DFT results

Q: What does DFT-r2SCAN give for RhGe13Si17P (Pm)?
A: The Rh 4d orbital occupancy per atom is 8.3, the E_F-referenced center of mass of the occupied Rh 4d partial DOS is -3.37 eV, the Ge 4s orbital occupancy per atom is 1.3, the E_F-referenced center of mass of the occupied Ge 4s partial DOS is -9.57 eV, the Ge 4p orbital occupancy per atom is 2.8 and the E_F-referenced center of mass of the occupied Ge 4p partial DOS is -3.97 eV.

Q: What does DFT-r2SCAN give for tetragonal La5PdGa4 intermetallic (P4/mmm)?
A: The La 5d orbital occupancy per atom is 2.2, the E_F-referenced center of mass of the occupied La 5d partial DOS is -1.99 eV, the La 4f orbital occupancy per atom is 0.2, the E_F-referenced center of mass of the occupied La 4f partial DOS is -1.24 eV, the Pd 4d orbital occupancy per atom is 9.2 and the E_F-referenced center of mass of the occupied Pd 4d partial DOS is -3.19 eV.

Task: estimate the r2SCAN+rVV10 result for tetragonal strontium hydride iodide (P4/nmm).
Answer: H 1s orbital occupancy per atom 1.7, occupied H 1s band center relative to the valence band maximum -1.53 eV, I 5p orbital occupancy per atom 5.7 and occupied I 5p band center relative to the valence band maximum -1.78 eV

Q: What does DFT-r2SCAN give for tetragonal Yb7Ni4Sn13 intermetallic (P4/m)?
A: The Sn 5s orbital occupancy per atom is 1.3, the E_F-referenced center of mass of the occupied Sn 5s partial DOS is -7.54 eV, the Sn 5p orbital occupancy per atom is 2.7 and the E_F-referenced center of mass of the occupied Sn 5p partial DOS is -2.87 eV.

Task: estimate the DFT-r2SCAN result for V4C2AsS (P-6m2).
Answer: As 4p orbital occupancy per atom 3.6, E_F-referenced center of mass of the occupied As 4p partial DOS -4.26 eV, S 3p orbital occupancy per atom 4.6 and E_F-referenced center of mass of the occupied S 3p partial DOS -5.77 eV

Task: estimate the DFT-r2SCAN result for monoclinic BaTeF6 (C2/m).
Answer: F 2p orbital occupancy per atom 5.7 and occupied F 2p band center relative to the valence band maximum -3.73 eV

Task: estimate the DFT-r2SCAN result for monoclinic Y2PdSn2 intermetallic (C2/m).
Answer: Sn 5p orbital occupancy per atom 3.0 and E_F-referenced center of mass of the occupied Sn 5p partial DOS -2.66 eV

Q: What does DFT-r2SCAN give for triclinic Ag4Au7Ga intermetallic (P-1)?
A: The Ga 4p orbital occupancy per atom is 2.3 and the E_F-referenced center of mass of the occupied Ga 4p partial DOS is -3.69 eV.

Q: What does DFT-r2SCAN give for monoclinic KAuSe2O8 (C2/m)?
A: The K 3p orbital occupancy per atom is 6.0, the occupied K 3p band center relative to the valence band maximum is -10.61 eV, the Au 5d orbital occupancy per atom is 8.8, the occupied Au 5d band center relative to the valence band maximum is -3.34 eV, the Se 4p orbital occupancy per atom is 1.5 and the occupied Se 4p band center relative to the valence band maximum is -5.40 eV.

Q: What does DFT-r2SCAN give for tetragonal AgIn5Ga4 intermetallic (P4/mmm)?
A: The Ga 4s orbital occupancy per atom is 1.4, the E_F-referenced center of mass of the occupied Ga 4s partial DOS is -4.90 eV, the Ga 4p orbital occupancy per atom is 1.7 and the E_F-referenced center of mass of the occupied Ga 4p partial DOS is -3.79 eV.

Q: What does r2SCAN+rVV10 give for Rb2HfBr2Cl4 (I4/mmm)?
A: The Rb 4p orbital occupancy per atom is 6.0, the occupied Rb 4p band center relative to the valence band maximum is -8.97 eV, the Hf 5d orbital occupancy per atom is 2.5, the Br 4p orbital occupancy per atom is 5.5, the occupied Br 4p band center relative to the valence band maximum is -1.14 eV and the Cl 3p orbital occupancy per atom is 5.5.

Task: estimate the DFT-r2SCAN result for tetragonal lithium lanthanum fluoride (LiLaF4) (I4_1/a).
Answer: La 5d orbital occupancy per atom 0.9, occupied La 5d band center relative to the valence band maximum -1.71 eV, La 4f orbital occupancy per atom 0.2, occupied La 4f band center relative to the valence band maximum -0.96 eV, F 2p orbital occupancy per atom 5.6 and occupied F 2p band center relative to the valence band maximum -0.97 eV

Task: estimate the DFT-r2SCAN result for CrGe2 (Pnma).
Answer: Cr 3d orbital occupancy per atom 5.2, E_F-referenced center of mass of the occupied Cr 3d partial DOS -1.93 eV, Ge 4s orbital occupancy per atom 1.4, E_F-referenced center of mass of the occupied Ge 4s partial DOS -8.48 eV, Ge 4p orbital occupancy per atom 2.7 and E_F-referenced center of mass of the occupied Ge 4p partial DOS -3.81 eV

Task: estimate the r2SCAN+rVV10 result for monoclinic La6CN2 (C2/m).
Answer: La 5d orbital occupancy per atom 1.9, E_F-referenced center of mass of the occupied La 5d partial DOS -1.82 eV, La 4f orbital occupancy per atom 0.2, E_F-referenced center of mass of the occupied La 4f partial DOS -1.97 eV, C 2p orbital occupancy per atom 2.9 and E_F-referenced center of mass of the occupied C 2p partial DOS -2.04 eV

Q: What does r2SCAN+U give for tetragonal NiSr2O3Cl (P4/nmm)?
A: The Ni 3d orbital occupancy per atom is 8.1, the E_F-referenced center of mass of the occupied Ni 3d partial DOS is -3.49 eV, the O 2p orbital occupancy per atom is 5.2, the E_F-referenced center of mass of the occupied O 2p partial DOS is -2.13 eV, the Cl 3p orbital occupancy per atom is 5.7 and the E_F-referenced center of mass of the occupied Cl 3p partial DOS is -3.07 eV.

Q: What does DFT-r2SCAN give for monoclinic rubidium lead indium oxide (Rb2PbIn2O6) (C2/m)?
A: The Rb 4p orbital occupancy per atom is 5.9, the occupied Rb 4p band center relative to the valence band maximum is -9.39 eV, the Pb 6s orbital occupancy per atom is 1.0, the occupied Pb 6s band center relative to the valence band maximum is -6.25 eV, the Pb 6p orbital occupancy per atom is 0.9 and the occupied Pb 6p band center relative to the valence band maximum is -2.62 eV.